DFT results

We ran r²SCAN+rVV10 on RuO4 adsorbed on a full inhibitor layer of butyltrihydroxysilane (bound by Si(nBu)(OH)3 → SiC4H11O3* + H*; 2.8 per nm²), less one molecule per cell, on methylated amorphous SiO$_{2}$ with 2.8 Si-CH$_{3}$/nm² and 1.4 OH/nm² (model of SiOCH) (1.45 nm² of surface per supercell) (remark: one patch of a glass that a learned potential made; the slab may have a lower form) and found that its shortest distance from the molecule's O to an inhibitor's H is 2.18 Å, its height of the precursor's Ru above the undisturbed layer's top heavy atom is -2.9 Å and its net Bader charge of the adsorbed molecule is -0.08 e.

When Mo(CO)6 adsorbed on a full inhibitor layer of trimethoxy(propyl)silane (bound by Si(nPr)(OMe)3 → SiC5H13O2* + CH2O* + ½ H2; 2.0 per nm²) on bare (110) face of tungsten (1.48 nm² of surface per supercell) is calculated with r²SCAN+rVV10, the shortest distance from the molecule's O to an inhibitor's H is 2.49 Å, the height of the precursor's Mo above the undisturbed layer's top heavy atom is 0.8 Å and the net Bader charge of the adsorbed molecule is -0.08 e.

When RuO4 adsorbed on a full inhibitor layer of butylamine (bound by BuNH2 → C4H10N* + ½ H2; 5.6 per nm²) on bare TiN(100) slab (1.78 nm² of surface per supercell) is calculated with r²SCAN+rVV10, the shortest distance from the molecule's O to an inhibitor's H is 1.97 Å, the shortest distance from the molecule's O to the surface's Ti is 1.82 Å, the height of the precursor's Ru above the undisturbed layer's top heavy atom is -2.8 Å and the net Bader charge of the adsorbed molecule is -1.41 e.

When MoO2Cl2 adsorbed on a full inhibitor layer of acetic acid (bound by AcOH → C2H3O2* + ½ H2; 7.6 per nm²) on bare (0001) face of ruthenium (1.57 nm² of surface per supercell) is calculated with r²SCAN+rVV10 (remark: the adsorbed precursor is ionized, so this holds only at about one per cell), the shortest distance from the molecule's O to an inhibitor's H is 2.48 Å, the height of the precursor's Mo above the undisturbed layer's top heavy atom is 3.3 Å and the net Bader charge of the adsorbed molecule is -0.44 e.

When bis(acetylacetonato)dioxomolybdenum adsorbed on a full inhibitor layer of acetylacetone (enol) (bound by Hacac → C5H7O2* + ½ H2; 3.3 per nm²) on bare (110) face of molybdenum (1.54 nm² of surface per supercell) is calculated with r²SCAN+rVV10, the shortest distance from the molecule's O to an inhibitor's H is 2.33 Å, the height of the precursor's Mo above the undisturbed layer's top heavy atom is 2.8 Å and the net Bader charge of the adsorbed molecule is -0.16 e.